When Tc on Si's site in β-Si3N4 [P63/m] (net spin 3 μB at charge -4 and 2 μB at charge -5) is calculated with DD-r2SCAN (remark: one charge is never the lowest (negative U); an unsure charge correction), the charge-state transition level (4−/5−) referenced to the VBM is 5.29 eV and the charge-state transition level (4−/5−) under the CBM is 1.66 eV.

When one impact of a neutral 75 eV Ar atom on W(110) without adsorbates (0° incidence, aimed 0.1 Å from the midpoint of the widest opening between the uppermost atoms, line of flight 1.57 Å from a top-layer W atom and 1.73 Å from a second top-layer W atom, T_slab = 0 K, at the force maximum on the projectile) is calculated with RPBE on r2SCAN geometries (remark: not checked against measurements; one trajectory, not a mean), the relative potential energy (reference: substrate at rest, projectile far from the surface) is 52.77 eV.

When the reaction (CH3)3CNH2* → (CH3)3CNH* + H* on Mo(110) precovered with 3.6 N(CH3)2 per nm² (1.12 nm² cell) is calculated with harmonic transition-state theory on rev-vdW-DF2 (remark: this method missed its lab check on clean surfaces' barriers; the layer rearranges into a higher form than its reference, and a lower one may exist; may be too fast, as any rise to the separated fragments isn't counted), the log10 k_fwd (s⁻¹) at 200 °C is 6.5, the log10 k_fwd (s⁻¹) at 300 °C is 7.6, the log10 k_fwd (s⁻¹) at 400 °C is 8.4 and the log10 of the reactive sticking probability at 300 °C, assuming no blocking by the layer is -9.1.

When B on Ga's site next to Mn on Ga's site in wurtzite GaN [P63mc] (charge -1, spin 5/2, about C1 symmetry, nucleus: Ga with 4 N at 1.90 to 1.97 Å, 3.2 Å from the atom with the most spin) is calculated with DD-PBE0 on HSE06 geometries, the ⁶⁹Ga quadrupolar coupling constant C_Q is -12.5 MHz and the Voronoi spin population of the atom is 0.011 electrons.

We ran DD-PBE0 on HSE06 geometries on Ba on Hf's site next to Zr on Hf's site in monoclinic HfO2 [P21/c] (charge -1, spin 1/2, about C1 symmetry, nucleus: Ba with 8 O at 2.38 to 3.28 Å, part of the defect, 4.43 Å from the atom with the most spin) (remark: this charge is never the stable one) and found that its C_Q(¹³⁷Ba) is -118 MHz and its Voronoi spin population of the atom is 0.023 electrons.

We ran ωB97M-V//r2SCAN+rVV10 on CH4 adsorbed on bare diamond(100), with symmetric dimers (2×1) (coverage 0.99 per nm², intact) (remark: the same calculation in r2SCAN+rVV10 missed its lab check) and found that its adsorption energy (negative if bound) is -0.19 eV.

We ran r2SCAN+rVV10//rev-vdW-DF2 on the reaction Ir(EtCp)(cod)* + O* → Ir(cod)* + cyclo[C(CH2CH3)(O)CHCHCHCH]* on Ir(211) (cod: 1,5-cyclooctadiene) (remark: this method puts whole depositions too far uphill; an adsorbate's ring lies on the surface, and has nearly left its metal) and found that its reaction energy for separately adsorbed reactants and products is -0.71 eV.

When the aqueous cleavage of the Ge-O bond of Ge(GeH3)3-OGeH3 (a cluster model of germanium's native oxide) by HCl (3 further explicit waters, etchant at 1 mol/L, its parts already together, associative path) is calculated with ωB97M-V/SMD//B3LYP-D4 (remark: this method missed its lab check; rough, as its top isn't a saddle), the in vacuo electronic energy contribution to the free energy of activation at 25 °C is -25.0 kJ mol⁻¹, the continuum solvation contribution to the Gibbs energy of activation at 25 °C is -12.7 kJ mol⁻¹, the ΔZPE‡ at 25 °C is 7.1 kJ mol⁻¹, the thermal enthalpy correction to ΔG‡ (excluding ZPE) at 25 °C is 2.9 kJ mol⁻¹ and the −TΔS‡ at 25 °C is 50.5 kJ mol⁻¹.

We ran PBEsol on the band of the wag of CH2 bonded to C and Si (one mode per cell) at the reacting site after the step O-H* + O-Si(nPr)Cl2* → (O)2Si(nPr)Cl* + HCl (earlier: Si(nPr)Cl3 binds at O-H and loses Cl as HCl) on SiO2 (amorphous, surface OH: 4.1 nm⁻²) (supercell cross-section 1.5 nm²) (remark: not checked against measurements; one small patch, and a learned potential made the glass; the product may have lower forms; rough, from few k-points) and found that its I_IR per cell (in-plane, x + y) is 4.8 km/mol.

We ran RPBE on r2SCAN geometries on Zn_Ni in a-Ni50Zr50 (unweighted average over sites) (remark: the same calculation in r2SCAN missed its lab check; a learned potential made the glass; only 1 site gave a value; sites were chosen for an easy hop of the host's atom) and found that its Q − Q_self for the vacancy hop, with Ni as the self-diffusing atom (barrier difference less binding) is -0.05 eV.

When Ga-site Cr in Ga1 P1 (-1 charge state with 4 unpaired e⁻, excluding scattering by free carriers) is calculated with PBEsol (partly with r2SCAN force constants) + T-matrix and Boltzmann transport (remark: the same calculation in r2SCAN missed its lab check on dopants that give free carriers; the defect's scattering is probably a little low; leaves out scattering by the defect's spin or reorientation; rough, as its electronic state depends on the k-points; sensitive to a small gap between the defect's levels), the κ_lat(300 K) at a defect concentration of 1×10¹⁷ cm⁻³ is 95.1 W/(m·K), the lattice thermal conductivity at 300 K for a defect concentration of 1 × 10¹⁸ cm⁻³ is 84.3 W/(m·K), the phonon contribution to the thermal conductivity at 300 K with 1 × 10¹⁹ defects per cm³ is 52.8 W/(m·K), the lattice thermal conductivity κ_L (300 K, 1e20 defects/cm³) is 21.0 W/(m·K) and the phonon heat conductivity for 1 × 10²¹ defects per cubic centimeter at 300 K is 6.51 W/(m·K).

We ran RPBE on r2SCAN geometries on migration of the Ir interstitial in cubic Ta [Im-3m] (remark: not checked against measurements; activation energies built on it missed their lab check) and found that its 3D migration barrier is 0.13 eV.

When the reaction O-H* + O-GaEt2* → (O)2GaEt* + C2H6 (later ligand exchange; following O-H* + GaEt3 → O-GaEt2* + C2H6; the grafted Ga is bonded to two O of the surface) on amorphous InGaZnO4 with 6.9×10¹⁴ OH/cm² (periodic surface cell, 1.16 nm²) is calculated with r2SCAN+rVV10 (remark: one patch of a glass that a learned potential made), the d(H–C) at the TS (bond formed) is 1.31 angstrom, the d(O–H) at the TS (bond cleaved) is 1.34 angstrom, the d(Ga–C) at the TS (bond cleaved) is 2.19 angstrom and the minimum possible magnitude of the imaginary frequency at the saddle point is 961 cm⁻¹.

We ran LAK on r2SCAN geometries on an O atom (bonded to 3 Ga; 2.63 Å from the defect) at an O vacancy holding one H (charge -1; as H on metal; the missing O was bonded to 2 Ga and 1 Zn; nearest metals Ga at 1.6 Å, Zn at 1.7 Å, Ga at 1.9 Å, Ga at 2.9 Å and Zn at 3.4 Å) in amorphous In-Ga-Zn-O (In:Ga:Zn = 1:3:2) (remark: such values missed their lab check; a learned potential made the glass; it may ionize in a larger cell; metals trap two of the electrons, and in HSE06 such forms are almost never as stable as charge +1) and found that its oxygen-17 quadrupolar coupling C_Q is 4.86 MHz.

We ran r2SCAN on an O atom (bonded to 1 In and 2 Ga; to 2 In and 2 Ga without the defect; 2.53 Å from the defect) at interstitial H (charge -1; as H on metal; nearest metals In at 1.7 Å, In at 2.7 Å, In at 2.9 Å, In at 3.3 Å and In at 3.4 Å) in indium gallium oxide (amorphous, 2 In per 1 Ga) (remark: such values missed their lab check; a learned potential made the glass; usually not the lowest form at this charge; includes a lasting rearrangement of the glass) and found that its oxygen-17 quadrupolar coupling C_Q is 6.40 MHz and its η (EFG) is 0.20.

When indium substituting for silicon with added hydrogen close to the interface between HfO2 and Si(001) (top interface HfO2/Si(001), no. 1, 3.0 Å on the Si side) is calculated with HSE06 (remark: one site in one model; its depth differs with its charge; this method missed its lab check), the isotropic Si-29 hyperfine coupling constant of the atom with the largest spin density, charge state +1 is -25.0 MHz.

We ran HSE06 ΔSCF on r2SCAN+rVV10 geometries on a Hf atom (bonded to 3 N and 5 C) of intact adsorbed HfCp(NMe2)3 on clean (110) surface of GaAs (surface coverage 0.74 nm⁻²) (remark: its lab check passed, but had no case like this; its calibration, in a metal, may not carry over; less sure for a transition metal in a compound) and found that its binding energy E_b of the hafnium 4f7/2 level with respect to the vacuum level of the surface without adsorbates (calibrated to one measured line) is 20.98 eV.

When an O atom (bonded to 4 In; 2.98 Å from the defect) at interstitial H (charge -1; as H on metal; nearest metals In at 1.9 Å, In at 2.0 Å, Zn at 2.9 Å, In at 3.1 Å and In at 3.1 Å) in indium zinc oxide (amorphous, 2 In per 1 Zn) is calculated with r2SCAN (remark: not checked against measurements; a learned potential made the glass; usually not the lowest form at this charge; without the cell's charged background, about 0.2 eV higher per unit of positive charge; with the core hole its sign may differ), the initial-state O 1s binding energy relative to the average for oxygen in the defect-free film is 0.07 eV and the initial-state O 1s core-level binding energy shift relative to the same atom in the defect-free structure is -0.20 eV.

We ran HSE06 ΔSCF on an O atom (bonded to 1 H at 0.99 Å, 1 Al at 1.83 Å and 1 Ga at 1.96 Å; bonded to the added H; at the interface) at an O vacancy with added 2 H (charge +4; 0.7 Å into the amorphous InGa3Zn2O8 from the interface) in a stack of amorphous Al2O3 film on amorphous InGa3Zn2O8 (remark: atoms' shifts narrowly missed their lab check; one small model of the interface; includes a wider rearrangement of the stack; the passivant doesn't stay bonded at the defect) and found that its core-level O 1s binding-energy shift (relative to the mean line inside the atom's own layer without the defect) is 2.71 eV.

When diffusion of the pair of substitutional Mg and a vacancy on Si sites along the (211) twin boundary in C11b WSi2 is calculated with PBEsol (remark: not checked against measurements), the migration barrier along [1-20] is 2.01 eV, the migration barrier along [21-5] is 2.01 eV and the excess migration barrier over bulk for the easiest direction is 1.19 eV.

We ran r2SCAN+rVV10//rev-vdW-DF2 on the loss of one H atom from adsorbed CCHCHO to the Pt(111) surface, leaving CCHCO* and H* (remark: not checked against measurements) and found that its reaction energy for separately adsorbed reactants and products is -0.41 eV.

When the band of the bend of SH bonded to Ge (mixed with the rock of CH3 bonded to Si; one mode per cell) at the reacting site after the step S-H* + SiMe3(NMe2) → S-SiMe3* + HNMe2 on SH/H-terminated Ge(100)-(2×1) (one of each per dimer, all SH on the same side of the dimer row) (supercell cross-section 1.3 nm²) is calculated with PBEsol (remark: the product may have lower forms), the harmonic vibrational frequency is 765 cm⁻¹.

When the cleavage of the Si–N bond of the silicon nitride cluster model Si(NH2)3-NH2 by HF in aqueous solution (with 4 extra explicit water molecules and 1 M etchant, via an associative route other than the lowest route identified) is calculated with LC-ωPBE-D3(BJ)/SMD//B3LYP-D4 (remark: this method missed its lab check; ωB97M-V's Si-N barriers are far below those from measured etch rates), the ΔG‡ at 25 °C (maximum rise in G from the reactants or any prior minimum) is 27.6 kJ mol⁻¹.

When a defect pair of O-site S and Ga-site Be in beta-Ga2O3 [C2/m] (charge 0, spin 1/2, on the Ga site with 4 O at a mean 1.84 Å and the O site with 3 Ga at a mean 1.91 Å, about Cs symmetry, nucleus: Ga with 4 O at 1.83 to 1.87 Å, 3.25 Å from the atom with the most spin, mean of 2 alike) is calculated with PBEsol on HSE06 geometries (remark: this charge is never the stable one), the ⁶⁹Ga quadrupolar coupling constant C_Q is 15.7 MHz and the Voronoi spin population of the atom is 0.002 electrons.